First-principles data

According to r2SCAN + Boltzmann transport with a constant relaxation time, Ni3CdN (Pm-3m) (r2SCAN structure) (remark: this method missed its lab check on Hall coefficients for a constant mean free path; the mean Hall coefficient's sign depends on the scattering that is assumed) has an ordinary weak-field Hall coefficient at 295 K (negative if electron-like) of -1.15 ×10⁻¹⁰ m³/C. At the r2SCAN + T-matrix and Boltzmann transport level, substitutional Co on the Si site (CoSi) in 4H-silicon carbide (4H polytype, hexagonal silicon site, q = -2, 3 unpaired spins, without phonon-carrier scattering, orientation-averaged) (remark: this method missed its lab check on dopants that give free carriers; the defect's scattering is probably a little low; leaves out scattering by the defect's spin or reorientation) shows a lattice thermal conductivity at 300 K (1e17 defects/cm³) of 427 W/(m K), a lattice thermal conductivity at 300 K (1e18 defects/cm³) of 416 W/(m K), a lattice thermal conductivity at 300 K (1e19 defects/cm³) of 352 W/(m K), a lattice thermal conductivity at 300 K (1e20 defects/cm³) of 212 W/(m K) and a lattice thermal conductivity at 300 K (1e21 defects/cm³) of 99.1 W/(m K). At the r2SCAN with semicore states level, an In atom (bonded to 6 O at 2.11 to 2.32 Å) in amorphous form of InGaZnO₄ (quenched structure 3, no defects) (remark: such values missed their lab check, which had only other elements; a learned potential made the glass) shows a quadrupole coupling C_Q of ¹¹⁵In of -191 MHz. According to RPBE//rev-vdW-DF2, an adlayer of CuCp on Al-terminated θ-CuAl2(001) (1.83 nm² cell) (remark: not checked against measurements; lies above a mixture of thinner and denser layers in rev-vdW-DF2) has a mean formation energy per adsorbate (1.1 per nm², against Cu(s), CH4(g) and H2(g)) of 6.53 eV and a mean formation energy per adsorbate (2.2 per nm², against Cu(s), CH4(g) and H2(g)) of 6.69 eV.